Calculated properties

According to rev-vdW-DF2, SiH2C(CH3)(NCH3)2 adsorbed on the NiSi (010) facet terminated by nickel and silicon (b axis shortest, c axis longest) has a net Bader charge on the adsorbate of -1.29 e, a work function change on adsorption (one adsorbate per 1.16 nm²) of -0.83 eV and a highest harmonic wavenumber of the adsorbate of 3030 cm-1.
According to r2SCAN on HSE06 geometries, Fe on Y's site in cubic Y2O3 (space group Ia-3) (charge 0, spin 5/2, on the Y site with 6 O at a mean 2.28 Å, about S6 symmetry, nucleus: Fe with 6 O at 2.12 to 2.13 Å, part of the defect and with the most spin) has a net spin on the atom (in its Voronoi cell) of 4.213 electrons.
According to HSE06-D3(BJ)//r2SCAN+rVV10, the reaction Hf(OH)* + F* + H2O(g) → Hf(OH)2* + HF(g) at a top Hf atom (originally bonded to 6 F; already out on the surface, 6.3 Å from its lattice site) on fluorinated (-111) surface of monoclinic HfO2 with 18.3 F atoms per nm² (1.31 nm² cell of a rebuilt version of the surface) (remark: not checked against measurements; the surface has many rebuilt forms, and lower ones may exist; the surface is metastable, as it has a lower form) has a reaction energy of the ligand's uptake of 0.11 eV.
According to HSE06 on r2SCAN geometries, Cu_Al substitutional defect at a 30° Shockley partial with P core in AlP (space group No. 216) (Burgers vector 1/6⟨112⟩, line along ⟨110⟩, glide plane (111), core structure: glide set, with its core atoms paired along the line, one defect per 15.5 Å of line) (remark: the same calculation in r2SCAN missed its lab check in Si; includes the potential of a charged line, which depends on the cell) has a binding energy to the dislocation (positive if they attract, Fermi level 1.08 eV above the valence band) of 1.01 eV and a binding energy to the dislocation (positive if they attract, Fermi level 1.72 eV above the valence band) of 0.81 eV.
At the r²SCAN level, an O atom (bonded to 3 Ga; 3.64 Å from the defect) at an O vacancy (charge +2; the missing O was bonded to 1 In and 2 Zn; nearest metals Zn at 2.0 Å, In at 2.0 Å, Zn at 2.1 Å, Ga at 3.5 Å and In at 3.7 Å) in non-crystalline In–Ga–Zn oxide with [In]:[Ga]:[Zn] = 1:2:1 (remark: not checked against measurements; a learned potential made the glass; includes a lasting rearrangement of the glass; without the cell's charged background, about 0.2 eV higher per unit of positive charge; with the core hole its sign may differ) shows an initial-state O 1s binding-energy shift (relative to its element's mean in the defect-free film) of 0.28 eV and an initial-state O 1s binding-energy shift (relative to the same atom without the defect) of 0.19 eV.
At the PBEsol + Landauer transport level, W substituting for Al at the Σ3 (111)[1-10] symmetric tilt grain boundary in CsCl-type RuAl (1.62 solute atoms per nm²) (remark: the same calculation in r2SCAN missed its lab check on pure metals' clean boundaries; the solute hardly binds there; the solute's site lies off the boundary plane; may not be converged) shows a specific resistance added to the clean boundary's of -0.11 fΩ m², a specific resistance of 1.39 fΩ m², a mean electron reflection probability of 65.8 % and a Landauer conductance per area of 0.4733 ×10¹⁵ S/m².
At the HSE06 level, C on Al's site next to a vacancy of Al in alpha-Al2O3 (space group R-3c) (charge +1, spin 3/2, about C1 symmetry, nucleus: O with 4 Al at 1.87 to 2.01 Å, 10.32 Å from the atom with the most spin) (remark: a state with opposed spins is lower; the ground state is unsure) shows a principal ¹⁷O hyperfine value (smallest in size) of -1.11 MHz, a principal ¹⁷O hyperfine value (middle in size) of -1.15 MHz, a principal ¹⁷O hyperfine value (largest in size) of -24.1 MHz and a core-polarization part of the isotropic ¹⁷O hyperfine coupling of 6.25 MHz.
According to LDA on r2SCAN+rVV10 geometries, a substrate-free ZrO2 film 6 cation layers thick, cut parallel to the (001) plane of the monoclinic P21/c crystal (2×1 cell, bare, 2 Y_Zr + 1 V_O per 54 Å² cell, dopants in the second cation layer) (remark: the same calculation in r2SCAN+rVV10 missed its lab check; includes a lasting rearrangement of the host; the doped film is only metastable with the dopants in the middle) has a segregation energy from the film's middle (negative if favorable) of -0.443 eV per Y.